Q: What does r²SCAN give for MgTaCu2 [P4/mmm] (on the lattice of MgTaRu2)?
A: The mean distance to the closest neighbouring atom is 2.690 Å and the average distance from the Cu site to its 14 nearest neighbors is 2.889 Å.

Task: estimate the HSE06 result for Pb4GeS4Se [#160] (at the lattice parameters of Pb4SnS4Se).
Answer: mean distance to the closest neighbouring atom 2.866 Å and average distance from the Ge site to its 6 nearest neighbors 2.875 Å

Task: estimate the r²SCAN result for Ba2CuO3 (barium copper oxide) [#71] (biaxially strained by +1.5% in the (001) plane, cell otherwise fixed).
Answer: mean distance to the closest neighbouring atom 2.205 Å, shortest O nearest-neighbour distance 1.912 Å and distance from oxygen to the furthest atom in its first coordination sphere 2.089 Å

Task: estimate the HSE06 result for CuGaS2 [P-4m2] (on the lattice of CuGaSe2).
Answer: mean distance to the closest neighbouring atom 2.415 Å and average distance from the S site to its 4 nearest neighbors 2.432 Å